First-principles data

SrPtIn6 in P4/mmm | OFR2 | density of states within about 0.2 eV of the Fermi energy: 0.327 states/eV per atom
V2TaC2 in Cmc2_1 | DFT (LDA) | density of states within about 0.2 eV of the Fermi energy: 0.455 states/eV per atom
SnHfSr2S6 in P4mm | DFT-HSE06 | density of states within about 0.2 eV of the Fermi energy: 0.063 states/eV per atom
Al5Ni2Co2Ir in R3m | DFT-HSE06 | density of states within about 0.2 eV of the Fermi energy: 0.192 states/eV per atom | spin polarization P close to the Fermi level: 47.46 % | maximum local spin moment: 1.451 μ_B